Simulation summary

| Compound | System | Theory | Remark | Energy of the transition state relative to the gas-phase reactant [eV] |
|---|---|---|---|---|
| decomposition of *RhCl(PF3)2 to *RhCl(PF3) and *PF3 on CO-modified Rh(211) (CO coverage 7.3 nm⁻²) | cell cross-section 1.78 nm^2 | RPBE//rev-vdW-DF2 | - | -0.02 |
| decomposition of surface-bound CH3CH2I to surface-bound CH3CHI and H on Ru(0001) with 4.9 coadsorbed I atoms per nm² | cell cross-section 1.02 nm^2 | rev-vdW-DF2 | this method missed its lab check on clean surfaces' barriers; any barrier to entering the layer is left out | 0.29 |